Relaxed structures from a DFT study of interstitial H near the interface of Al2O3 on Al0.25Ga0.75N(0001)

They can include metastable forms and reference structures, such as a clean host or a free molecule. Learned potentials proposed many of the starting structures, and made any amorphous part.

A periodic cell (Al71Ga56H5N75O79, net moment 1 μB), relaxed in r2SCAN:
286
Lattice="11.4785 0 0 -0.4415 11.47 0 -0.3357 -0.4538 23.5157" pbc="T T T"
N 3.509 0.886 0.002
N 5.591 3.174 0.023
N 7.887 5.467 0.037
N 2.544 3.994 0.109
N 10.978 4.784 0.116
N 0.814 10.088 0.053
N 0.371 1.676 0.191
N 8.735 2.379 0.182
N 4.734 6.286 0.196
N 6.941 8.583 0.174
N 3.966 9.326 0.249
N 6.551 0.155 0.314
N 1.758 7.077 0.27
N 10.064 7.837 0.312
N 9.128 10.916 0.327
Al 5.189 1.451 0.729
Ga 2.195 2.174 0.729
Ga 7.361 3.714 0.709
Ga 10.498 2.994 0.765
Ga 4.336 4.462 0.77
Ga 1.249 5.254 0.818
Ga 9.598 5.996 0.816
Ga 6.567 6.749 0.773
Al 3.508 7.57 0.846
Ga 2.58 10.621 0.761
Ga 10.974 11.334 0.814
Al 8.293 0.698 0.905
Ga 0.377 8.348 0.853
Ga 8.687 9.079 0.902
Al 5.683 9.826 0.862
N 5.184 1.387 2.667
N 2.166 2.164 2.698
N 10.528 2.963 2.707
N 7.408 3.721 2.689
N 4.328 4.484 2.721
N 6.541 6.789 2.724
N 3.413 7.554 2.728
N 5.675 9.884 2.744
N 2.565 10.665 2.717
N 8.25 0.672 2.771
N 1.254 5.3 2.76
N 9.626 6.007 2.761
N 0.409 8.301 2.79
N 8.74 9.083 2.813
N 10.96 11.366 2.751
Al 6.511 0.175 3.348
Al 3.456 0.927 3.339
Ga 5.648 3.187 3.328
Ga 0.379 1.692 3.362
Ga 8.747 2.468 3.363
Ga 2.562 3.97 3.35
Ga 10.964 4.74 3.388
Ga 7.846 5.497 3.366
Ga 4.768 6.277 3.353
Al 1.698 7.042 3.379
Ga 10.085 7.801 3.389
Ga 6.966 8.571 3.407
Ga 3.882 9.359 3.351
Ga 0.822 10.11 3.4
Ga 9.177 10.882 3.403
N 6.531 0.172 5.245
N 3.418 0.89 5.255
N 0.325 1.717 5.318
N 8.796 2.471 5.318
N 5.657 3.208 5.283
N 2.558 3.971 5.3
N 10.94 4.7 5.344
N 7.823 5.539 5.316
N 4.81 6.31 5.309
N 1.678 7.031 5.275
N 10.048 7.833 5.337
N 3.851 9.382 5.3
N 0.839 10.122 5.345
N 7.002 8.555 5.357
N 9.184 10.831 5.352
Ga 8.296 0.674 5.93
Ga 5.187 1.424 5.908
Ga 2.111 2.187 5.949
Ga 7.427 3.727 5.922
Ga 4.333 4.502 5.895
Ga 9.619 6.021 5.925
Al 6.542 6.801 5.913
Ga 3.442 7.576 5.92
Ga 0.361 8.322 5.941
Al 8.746 9.079 5.935
Ga 5.644 9.862 5.919
Al 2.564 10.627 5.928
Ga -0.077 -0.087 5.966
Al 10.517 2.952 5.952
Ga 1.236 5.25 5.954
N 4.281 4.492 7.837
N 6.544 6.804 7.801
N 8.764 9.095 7.831
N 2.58 10.604 7.829
N -0.046 -0.054 7.926
N 8.296 0.703 7.891
N 5.172 1.443 7.861
N 2.07 2.224 7.93
N 10.508 2.9 7.864
N 7.451 3.696 7.877
N 1.264 5.222 7.932
N 9.631 6.009 7.868
N 3.444 7.622 7.875
N 0.36 8.314 7.892
N 5.595 9.872 7.87
Ga 5.64 3.234 8.444
Ga 4.768 6.296 8.416
Ga 6.974 8.614 8.441
Ga 6.514 0.189 8.506
Ga 3.408 0.918 8.513
Al 0.342 1.687 8.543
Al 8.76 2.445 8.466
Al 2.584 3.966 8.482
Ga 10.92 4.715 8.507
Ga 7.852 5.52 8.468
Ga 1.69 7.049 8.51
Ga 10.07 7.79 8.507
Al 3.867 9.376 8.476
Ga 0.821 10.093 8.54
Ga 9.205 10.883 8.502
N 4.776 6.278 10.339
N 8.786 2.465 10.354
N 5.614 3.271 10.386
N 2.664 3.978 10.397
N 7.823 5.535 10.42
N 6.948 8.694 10.379
N 3.864 9.415 10.378
N 6.474 0.203 10.476
N 3.38 0.887 10.489
N 0.312 1.683 10.498
N 10.885 4.693 10.485
N 1.701 7.026 10.491
N 10.071 7.759 10.458
N 0.863 10.047 10.513
N 9.223 10.884 10.452
Ga 7.416 3.716 10.917
Ga 1.243 5.196 10.89
Ga 5.135 1.513 11.031
Al 10.467 2.929 11.043
Al 4.39 4.562 10.987
Ga 6.513 6.861 10.952
Ga 3.501 7.595 10.974
Ga 8.757 9.106 10.993
Al 5.608 9.903 10.987
Ga 8.292 0.683 11.067
Ga 2.095 2.226 11.058
Ga 0.349 8.258 11.141
Al 2.564 10.602 11.121
Ga -0.051 -0.181 11.182
Ga 9.551 6.008 11.168
H 8.329 0.71 12.605
O 1.168 4.983 12.73
O 6.597 7.326 12.727
O 5.357 9.889 12.733
O 7.347 3.377 12.76
O 4.733 4.763 12.757
O 3.866 7.473 12.786
O 9.065 8.966 12.824
O 4.745 2.029 12.859
O 10.418 2.972 12.879
O 2.607 10.807 12.93
O 1.879 2.411 12.994
O 9.006 6.111 13.01
O -0.244 10.736 12.999
O 0.235 7.888 13.057
Al 8.154 7.648 13.544
Al 5.694 3.399 13.618
Al 8.773 2.855 13.742
Al 0.536 3.539 13.656
Al 5.321 8.269 13.689
Al 3.974 6.026 13.808
Al 0.837 6.379 13.771
Al 4.193 10.71 13.82
Al 10.573 9.198 13.933
Al 3.33 2.169 13.988
Al 1.145 11.174 14.185
O 8.685 1.296 14.648
O -0.363 5.39 14.616
O 2.392 6.179 14.669
O 5.518 0.401 14.82
Al 9.333 5.712 14.783
O 6.959 8.555 14.752
O 4.139 3.541 14.859
O 5.098 6.76 14.921
O 4.244 9.291 14.865
O 3.059 0.737 15.045
O 9.594 7.609 14.988
O 0.423 0.815 15.054
O 6.676 2.92 15.087
O 9.036 3.954 15.061
O 0.759 9.681 15.133
O 9.467 10.188 15.118
Al 10.159 0.435 15.244
Al 7.02 1.097 15.425
O 0.845 3.356 15.404
O 7.524 5.855 15.521
Al 7.989 9.545 15.836
Al 6.501 7.232 16.003
Al 7.482 4.152 16.166
Al -0.128 4.739 16.314
Al 4.476 0.77 16.36
Al 2.342 6.356 16.435
O 7.246 11.013 16.403
Al 0.55 1.915 16.54
Al 4.345 3.871 16.597
Al 4.021 9.028 16.554
O 2.493 8.109 16.748
O 10.311 1.217 16.806
O 9.745 5.71 16.821
Al 0.993 9.154 16.779
Al 9.644 7.494 16.884
O 6.129 1.354 17.034
O 0.755 6.073 16.958
O 7.983 8.178 16.983
O 3.794 2.282 17.182
O 5.935 4.424 17.238
O 5.308 7.951 17.216
O 3.305 5.159 17.293
O 10.815 8.784 17.301
O 3.948 10.664 17.291
O -0.266 3.375 17.523
O 8.469 3.72 17.653
Al 9.561 2.391 17.84
Al 7.13 0.291 17.916
O 1.371 1.39 18.086
O 1.565 9.847 18.369
Al 9.104 5.275 18.54
O 8.473 1.125 18.623
Al 3.386 2.279 18.908
O 9.736 7.14 18.874
Al 5.074 7.584 18.936
Al 10.274 9.177 18.983
Al 1.505 -0.057 19.124
Al 5.932 4.552 19.06
O 5.896 10.712 19.088
Al 0.381 3.41 19.242
O 2.174 3.634 19.166
Al 2.959 5.267 19.233
O 3.749 8.736 19.244
O 8.655 10.009 19.159
Al 4.072 10.575 19.206
O -0.661 10.932 19.196
O 4.686 5.918 19.311
O 3.393 0.536 19.443
O 10.692 4.847 19.431
O 1.719 6.585 19.37
Al 9.749 0.274 19.512
O 10.466 2.152 19.527
Al 1.958 8.389 19.523
O 4.872 3.18 19.554
O 7.579 5.105 19.586
Al -0.151 6.576 19.67
Al 7.088 9.591 19.713
O 6.511 7.992 19.791
O 0.138 8.432 19.944
H 9.908 2.627 20.183
O 1.578 -0.328 21.017
O 6.716 1.96 21.23
O 0.57 3.509 21.154
O 3.065 5.037 21.164
O 3.982 10.535 21.172
O 9.278 0.511 21.25
O 2.062 8.608 21.339
O 3.407 2.208 21.375
O 9.02 3.661 21.411
O 5.824 4.677 21.419
O 10.831 6.266 21.433
Al 5.253 2.853 21.458
Al 7.623 5.028 21.512
O 7.242 9.668 21.477
Al 3.185 0.376 21.558
O 8.037 6.829 21.591
O 4.832 7.56 21.582
O 10.018 9.19 21.586
Al 0.484 9.523 21.633
Al 8.3 1.977 21.843
Al 2.255 3.56 21.755
Al 10.65 4.461 21.751
Al 4.489 5.811 21.85
Al 6.639 7.978 21.755
Al 3.684 8.926 21.906
Al 9.646 7.446 22.005
Al 8.751 10.38 22.035
H 0.038 1.193 22.685
H 6.247 -0.316 22.804
H 1.39 6.644 22.764

A periodic cell (Al71Ga56H5N75O79, net moment 1 μB), relaxed in r2SCAN:
286
Lattice="11.4785 0 0 -0.4415 11.47 0 -0.3357 -0.4538 23.5157" pbc="T T T"
N 3.524 0.891 0.047
N 5.597 3.176 0.029
N 2.553 3.987 0.108
N 10.973 4.783 0.131
N 7.869 5.488 0.068
N 0.809 10.047 0.103
N 0.37 1.677 0.23
N 8.75 2.392 0.166
N 4.726 6.293 0.192
N 6.933 8.597 0.173
N 3.965 9.333 0.249
N 6.555 0.165 0.322
N 1.752 7.068 0.282
N 10.05 7.827 0.339
N 9.127 10.915 0.332
Ga 7.377 3.717 0.705
Al 5.205 1.46 0.757
Ga 2.195 2.181 0.752
Ga 10.49 3.004 0.792
Ga 4.339 4.469 0.771
Ga 1.244 5.242 0.821
Ga 9.588 5.988 0.834
Ga 6.557 6.762 0.779
Al 3.501 7.571 0.848
Ga 2.575 10.611 0.784
Ga 10.967 11.323 0.829
Al 8.303 0.714 0.897
Ga 0.361 8.318 0.892
Ga 8.677 9.084 0.909
Al 5.683 9.836 0.868
N 5.183 1.392 2.683
N 2.163 2.165 2.713
N 10.522 2.967 2.731
N 7.404 3.722 2.692
N 4.324 4.487 2.724
N 6.53 6.796 2.732
N 3.404 7.557 2.732
N 5.668 9.89 2.749
N 2.561 10.665 2.732
N 8.248 0.679 2.769
N 1.251 5.297 2.767
N 9.619 6.006 2.779
N 0.4 8.292 2.819
N 8.731 9.085 2.822
N 10.956 11.364 2.764
Ga 5.646 3.195 3.335
Al 6.512 0.178 3.352
Al 3.453 0.928 3.35
Ga 0.373 1.692 3.372
Ga 8.739 2.471 3.372
Ga 2.559 3.972 3.36
Ga 10.96 4.743 3.401
Ga 7.836 5.499 3.37
Ga 4.76 6.281 3.358
Al 1.695 7.036 3.391
Ga 10.071 7.799 3.401
Ga 6.958 8.574 3.414
Ga 3.878 9.358 3.359
Ga 0.815 10.107 3.411
Ga 9.169 10.885 3.407
N 6.524 0.173 5.247
N 3.41 0.891 5.261
N 0.316 1.717 5.325
N 8.785 2.473 5.325
N 5.648 3.211 5.287
N 2.55 3.972 5.307
N 7.811 5.541 5.32
N 4.8 6.311 5.314
N 1.672 7.028 5.284
N 10.036 7.834 5.346
N 3.844 9.38 5.305
N 10.932 4.702 5.356
N 6.992 8.556 5.362
N 0.831 10.12 5.352
N 9.174 10.832 5.355
Ga 8.287 0.676 5.933
Ga 5.18 1.426 5.909
Ga 7.417 3.73 5.928
Ga 4.324 4.505 5.9
Ga 9.606 6.021 5.93
Al 6.531 6.802 5.919
Ga 3.434 7.575 5.927
Ga 0.351 8.319 5.944
Al 8.735 9.08 5.939
Ga 5.636 9.863 5.922
Al 2.557 10.626 5.93
Ga -0.086 -0.088 5.967
Ga 2.103 2.187 5.953
Al 10.506 2.953 5.957
Ga 1.227 5.25 5.962
N 4.269 4.494 7.841
N 6.529 6.804 7.806
N 8.749 9.092 7.832
N 2.571 10.602 7.827
N -0.056 -0.055 7.922
N 8.283 0.703 7.888
N 5.162 1.445 7.858
N 2.059 2.225 7.932
N 10.494 2.899 7.867
N 7.437 3.699 7.881
N 1.25 5.222 7.937
N 9.614 6.01 7.87
N 3.432 7.62 7.88
N 0.347 8.31 7.892
N 5.583 9.872 7.868
Ga 5.626 3.235 8.446
Ga 4.756 6.295 8.426
Ga 6.959 8.615 8.445
Ga 6.501 0.189 8.502
Ga 3.399 0.916 8.507
Al 0.329 1.686 8.54
Al 8.743 2.444 8.466
Al 2.572 3.968 8.483
Ga 10.902 4.717 8.505
Ga 7.838 5.523 8.475
Ga 1.677 7.049 8.514
Ga 10.056 7.79 8.509
Al 3.856 9.375 8.476
Ga 0.811 10.091 8.531
Ga 9.193 10.881 8.493
N 4.759 6.276 10.35
N 8.761 2.461 10.352
N 5.595 3.272 10.387
N 2.647 3.981 10.396
N 7.804 5.538 10.426
N 6.928 8.696 10.382
N 3.851 9.413 10.375
N 9.209 10.879 10.435
N 6.455 0.201 10.462
N 3.372 0.884 10.478
N 0.296 1.681 10.491
N 10.861 4.694 10.477
N 1.685 7.024 10.493
N 10.056 7.76 10.458
N 0.853 10.044 10.493
Ga 7.396 3.717 10.917
Ga 1.219 5.195 10.884
Ga 5.126 1.51 11.027
Ga 2.087 2.22 11.035
Al 10.442 2.927 11.028
Al 4.372 4.56 10.996
Ga 6.494 6.865 10.962
Ga 3.484 7.598 10.975
Ga 8.74 9.107 10.988
Al 5.589 9.91 10.993
Ga 8.275 0.673 11.06
Ga 0.334 8.262 11.143
Al 2.549 10.599 11.109
Ga -0.067 -0.191 11.16
Ga 9.531 6.013 11.178
H 8.3 0.643 12.589
O 1.105 4.965 12.719
O 6.564 7.343 12.735
O 5.324 9.92 12.737
O 7.322 3.387 12.759
O 4.71 4.755 12.773
O 3.851 7.493 12.787
O 9.035 8.966 12.815
O 4.747 2.015 12.855
O 10.389 2.974 12.857
O -0.257 10.681 12.95
O 2.576 10.803 12.911
O 1.895 2.402 12.96
O 8.971 6.124 13.014
O 0.215 7.874 13.046
Al 5.682 3.39 13.636
Al 0.532 3.484 13.593
Al 8.123 7.662 13.55
Al 8.748 2.886 13.742
Al 5.298 8.305 13.697
Al 3.975 6.046 13.798
Al 0.816 6.365 13.765
Al 4.153 10.749 13.834
Al 10.545 9.192 13.918
Al 3.328 2.145 13.978
Al 1.104 11.166 14.151
O 8.624 1.297 14.566
O -0.403 5.481 14.649
O 2.388 6.137 14.639
O 5.506 0.418 14.842
Al 9.306 5.74 14.795
O 6.934 8.57 14.763
O 0.347 0.876 14.869
O 4.135 3.489 14.881
O 5.074 6.78 14.933
O 4.23 9.322 14.87
O 3.058 0.705 15.015
O 9.533 7.641 15.002
O 6.674 2.936 15.103
O 9.026 3.978 15.059
O 0.717 9.67 15.109
O 9.451 10.21 15.087
Al 10.105 0.466 15.16
O 0.82 3.416 15.328
Al 7.015 1.106 15.434
O 7.506 5.864 15.555
Al 7.99 9.557 15.831
Al 6.484 7.246 16.015
Al 7.499 4.147 16.195
Al -0.133 4.786 16.313
Al 4.472 0.774 16.379
Al 0.48 1.963 16.373
Al 2.364 6.32 16.405
O 7.262 11.031 16.402
Al 4.354 3.837 16.614
Al 4.02 9.033 16.554
O 10.248 1.328 16.668
O 2.527 8.07 16.683
Al 0.973 9.021 16.706
O 9.731 5.729 16.852
O 0.759 6.144 16.928
Al 9.602 7.506 16.919
O 7.955 8.213 17.01
O 6.144 1.353 17.052
O 5.296 7.957 17.233
O 3.838 2.267 17.256
O 5.933 4.417 17.255
O 3.275 5.105 17.305
O 10.792 8.791 17.299
O 3.935 10.667 17.317
O -0.197 3.419 17.506
O 1.444 1.174 17.579
O 8.498 3.704 17.675
Al 7.179 0.315 17.931
Al 9.637 2.387 17.916
O 1.564 9.722 18.288
Al 9.091 5.25 18.557
Al 1.553 -0.091 18.682
O 8.528 1.106 18.651
O 9.737 7.163 18.898
Al 3.46 2.279 18.992
Al 5.078 7.586 18.954
Al 10.315 9.187 19
Al 5.94 4.566 19.066
O 5.914 10.719 19.088
O 2.149 3.533 19.202
Al 2.932 5.221 19.228
O 8.746 10.052 19.216
Al 4.083 10.572 19.208
Al 0.3 3.386 19.293
O 4.668 5.913 19.311
O 3.746 8.739 19.27
O -0.514 10.93 19.278
O 3.234 0.487 19.423
O 10.64 2.033 19.424
O 1.704 6.557 19.383
O 10.668 4.852 19.459
Al 1.957 8.357 19.524
Al 9.893 0.386 19.552
O 4.918 3.174 19.599
O 7.563 5.138 19.588
Al -0.174 6.565 19.694
Al 7.148 9.613 19.695
O 6.518 8.025 19.792
O 0.15 8.418 19.984
H 0.799 0.293 21.183
O 6.764 1.96 21.248
O 0.561 3.526 21.194
O 3.07 5.018 21.153
O 3.961 10.569 21.169
O 1.522 -0.339 21.307
O 9.372 0.529 21.294
O 2.07 8.643 21.339
O 3.422 2.187 21.355
O 5.827 4.689 21.441
Al 5.313 2.861 21.495
O 8.966 3.757 21.468
Al 7.62 5.048 21.536
O 10.826 6.271 21.46
O 7.256 9.689 21.471
Al 3.227 0.399 21.645
O 8.02 6.844 21.605
O 4.83 7.569 21.574
O 10.025 9.166 21.632
Al 10.616 4.45 21.747
Al 6.638 8.005 21.748
Al 0.444 9.38 21.707
Al 8.382 2.028 21.793
Al 2.249 3.554 21.75
Al 4.484 5.815 21.844
Al 3.696 8.937 21.909
Al 9.626 7.428 22.034
Al 8.764 10.393 22.034
H -0.028 1.256 22.728
H 6.259 -0.291 22.812
H 1.367 6.624 22.777

A periodic cell (Al71Ga56H5N75O79, charge -1), relaxed in r2SCAN:
286
Lattice="11.4785 0 0 -0.4415 11.47 0 -0.3357 -0.4538 23.5157" pbc="T T T"
N 3.526 0.911 0.019
N 5.611 3.192 0.057
N 2.568 4 0.088
N 10.985 4.792 0.106
N 7.884 5.504 0.092
N 0.817 10.088 0.074
N 0.383 1.682 0.2
N 8.761 2.407 0.181
N 4.743 6.302 0.23
N 6.95 8.595 0.196
N 3.971 9.342 0.249
N 6.561 0.174 0.322
N 1.765 7.085 0.276
N 10.075 7.837 0.325
N 9.131 10.919 0.336
Al 5.203 1.467 0.731
Ga 2.206 2.191 0.71
Ga 7.39 3.731 0.703
Ga 2.586 10.636 0.743
Ga 10.514 3.012 0.754
Ga 4.342 4.476 0.766
Ga 1.256 5.253 0.781
Ga 9.614 5.997 0.811
Ga 6.573 6.768 0.79
Al 3.512 7.588 0.844
Ga 0.383 8.353 0.85
Ga 10.976 11.339 0.799
Al 8.31 0.723 0.885
Ga 8.698 9.086 0.898
Al 5.689 9.842 0.852
N 5.192 1.4 2.676
N 2.172 2.176 2.694
N 10.539 2.974 2.711
N 7.418 3.731 2.7
N 4.333 4.494 2.729
N 1.264 5.307 2.746
N 6.545 6.802 2.748
N 3.417 7.567 2.734
N 5.68 9.898 2.745
N 2.571 10.677 2.715
N 10.966 11.375 2.749
N 8.259 0.686 2.766
N 9.637 6.014 2.77
N 0.415 8.307 2.795
N 8.746 9.09 2.818
Al 6.52 0.187 3.339
Al 3.46 0.938 3.328
Ga 0.387 1.7 3.349
Ga 5.656 3.199 3.321
Ga 2.565 3.98 3.339
Ga 4.77 6.29 3.349
Ga 3.887 9.372 3.341
Ga 8.757 2.478 3.354
Ga 10.977 4.75 3.378
Ga 7.856 5.507 3.361
Al 1.703 7.046 3.369
Ga 10.091 7.807 3.381
Ga 6.97 8.585 3.404
Ga 0.828 10.118 3.387
Ga 9.183 10.892 3.389
N 6.534 0.181 5.24
N 3.419 0.9 5.248
N 0.327 1.724 5.31
N 8.798 2.479 5.315
N 5.659 3.218 5.28
N 2.557 3.979 5.294
N 10.945 4.708 5.34
N 7.828 5.547 5.317
N 4.81 6.318 5.31
N 1.682 7.036 5.269
N 10.051 7.838 5.332
N 3.856 9.39 5.296
N 0.843 10.127 5.337
N 9.185 10.838 5.344
N 7.003 8.564 5.357
Ga 8.298 0.681 5.922
Ga 5.189 1.433 5.899
Ga 2.112 2.194 5.94
Al 10.519 2.961 5.945
Ga 7.429 3.737 5.917
Ga 4.332 4.511 5.888
Ga 1.238 5.258 5.95
Ga 9.623 6.027 5.922
Al 6.545 6.808 5.91
Ga 3.444 7.584 5.915
Ga 0.363 8.326 5.931
Al 8.75 9.084 5.927
Ga 5.647 9.87 5.915
Al 2.568 10.635 5.917
Ga -0.074 -0.082 5.952
N 5.17 1.45 7.849
N 4.277 4.5 7.828
N 6.545 6.807 7.8
N 8.766 9.089 7.821
N 2.585 10.609 7.816
N -0.047 -0.053 7.909
N 8.293 0.705 7.88
N 2.067 2.231 7.918
N 10.506 2.907 7.855
N 7.446 3.703 7.871
N 1.261 5.23 7.923
N 9.632 6.012 7.864
N 3.444 7.626 7.869
N 0.36 8.312 7.878
N 5.597 9.876 7.864
Ga 5.632 3.242 8.44
Ga 4.769 6.3 8.419
Ga 6.976 8.617 8.443
Ga 6.508 0.196 8.503
Ga 3.405 0.925 8.505
Al 0.336 1.688 8.533
Al 8.755 2.45 8.458
Al 2.579 3.975 8.478
Ga 10.92 4.721 8.51
Ga 7.856 5.525 8.473
Ga 1.69 7.056 8.514
Ga 10.074 7.791 8.515
Al 3.868 9.38 8.474
Ga 0.825 10.091 8.522
Ga 9.203 10.876 8.486
N 8.769 2.468 10.339
N 4.775 6.279 10.339
N 5.595 3.282 10.375
N 2.652 3.988 10.383
N 7.829 5.536 10.422
N 6.948 8.694 10.376
N 3.865 9.417 10.373
N 9.213 10.866 10.423
N 6.456 0.211 10.467
N 3.368 0.896 10.471
N 0.295 1.678 10.474
N 10.886 4.693 10.479
N 1.701 7.034 10.485
N 10.077 7.753 10.461
N 0.871 10.041 10.473
Ga 7.398 3.718 10.915
Ga 1.24 5.207 10.908
Ga 8.288 0.676 11.045
Ga 5.115 1.528 11.041
Ga 2.076 2.235 11.048
Al 10.451 2.927 11.039
Al 4.372 4.568 11.003
Ga 6.515 6.86 10.96
Ga 3.502 7.598 10.985
Ga 8.758 9.095 11.018
Al 5.608 9.905 10.988
Ga -0.06 -0.199 11.144
Al 2.558 10.608 11.108
Ga 9.556 6.003 11.2
Ga 0.35 8.266 11.171
H 8.354 0.65 12.57
O 7.284 3.378 12.744
O 1.17 5.001 12.735
O 6.629 7.304 12.727
O 5.371 9.879 12.73
O 4.682 2.073 12.838
O 4.682 4.777 12.773
O 3.879 7.475 12.787
O 9.078 8.914 12.83
O 1.838 2.445 12.937
O 10.357 2.992 12.852
O -0.236 10.63 12.893
O 2.599 10.809 12.909
O 9.049 6.071 13.044
O 0.25 7.856 13.061
Al 5.637 3.414 13.641
Al 8.186 7.599 13.579
Al 8.705 2.86 13.727
Al 0.472 3.559 13.668
Al 5.357 8.247 13.704
Al 3.943 6.047 13.847
Al 0.823 6.361 13.825
Al 4.17 10.665 13.809
Al 3.255 2.207 13.982
Al 10.594 9.172 13.984
Al 1.497 -0.259 14.119
O 8.518 1.266 14.544
O -0.326 5.262 14.634
O 0.203 0.874 14.74
O 2.376 6.226 14.716
O 5.369 0.431 14.805
O 6.985 8.521 14.755
O 4.089 3.537 14.889
Al 9.382 5.669 14.875
O 5.123 6.748 14.915
O 4.264 9.262 14.854
O 2.906 0.811 15.027
O 9.692 7.583 15.009
Al 10.001 0.45 15.132
O 6.623 2.925 15.084
O 8.997 3.917 15.053
O 0.676 9.768 15.121
O 9.404 10.189 15.078
Al 6.895 1.088 15.41
O 0.895 3.26 15.371
O 7.537 5.841 15.538
Al 7.97 9.54 15.863
Al 6.523 7.221 16.026
Al 7.472 4.125 16.174
Al 4.317 0.791 16.387
Al 0.502 1.702 16.366
Al -0.016 4.605 16.378
O 7.136 10.992 16.353
Al 2.281 6.487 16.498
Al 3.972 9.01 16.541
Al 4.256 3.882 16.638
O 10.193 1.273 16.654
O 9.775 5.663 16.802
O 2.437 8.214 16.801
Al 9.75 7.502 16.932
Al 0.865 9.832 16.91
O 6.012 1.337 17.019
O 0.724 6.035 16.982
O 8.032 8.154 16.974
O 5.9 4.404 17.226
O 5.311 7.958 17.212
O 1.263 0.273 17.251
O 3.671 2.308 17.293
O 3.269 5.223 17.307
O 3.858 10.653 17.256
O 10.809 8.933 17.362
O -0.044 3.191 17.557
O 8.491 3.683 17.644
Al 7.036 0.264 17.889
Al 9.556 2.315 17.913
Al 9.141 5.216 18.532
O 8.408 1.025 18.582
O 1.651 9.867 18.62
O 9.772 7.085 18.83
Al 5.092 7.579 18.933
Al 5.968 4.575 19.03
Al 1.454 0.032 19.137
Al 3.508 2.336 19.103
Al 10.261 9.226 19.052
O 5.801 10.676 19.055
Al 2.946 5.288 19.231
O 8.636 10.007 19.249
Al 3.939 10.524 19.16
O 2.236 3.639 19.288
O 4.706 5.906 19.32
O 3.76 8.673 19.309
O 3.394 0.572 19.432
H 1.236 1.641 19.448
Al 0.339 3.167 19.366
O 10.713 4.777 19.447
O 1.703 6.57 19.384
O -0.68 10.93 19.355
O 10.359 2.089 19.496
Al 1.938 8.358 19.546
Al 9.757 0.377 19.584
O 5.007 3.187 19.608
O 7.588 5.126 19.575
Al -0.148 6.529 19.656
Al 7.04 9.638 19.736
O 6.512 8.011 19.811
O 0.101 8.395 19.992
O 1.596 -0.341 21.121
O 0.559 3.469 21.232
O 3.074 5.085 21.205
O 3.951 10.531 21.171
O 9.263 0.513 21.322
O 6.755 1.953 21.296
O 3.472 2.226 21.356
O 10.814 6.246 21.43
O 2.045 8.55 21.38
Al 3.182 0.377 21.549
Al 5.321 2.876 21.499
O 8.947 3.771 21.495
O 5.844 4.704 21.493
Al 7.629 5.062 21.523
O 7.188 9.698 21.513
O 8.037 6.852 21.614
O 4.848 7.564 21.626
O 10.003 9.182 21.635
Al 0.489 9.521 21.624
Al 2.268 3.575 21.696
Al 10.617 4.439 21.681
Al 8.377 2.04 21.798
Al 6.638 7.995 21.755
Al 4.503 5.827 21.877
Al 3.673 8.921 21.881
Al 9.661 7.442 22.006
Al 8.73 10.376 22.029
H 0.051 1.201 22.693
H 6.259 -0.291 22.811
H 1.406 6.669 22.77
